Calculated properties

Formula  Space group  Theory  ¹²¹Sb Mössbauer quadrupole coupling [mm/s]
Rb₃Sb₂Cl₉  P3̄m1  r2SCAN+rVV10  2.17
Li₃SbBr₆  C2/m  r2SCAN+rVV10  0.30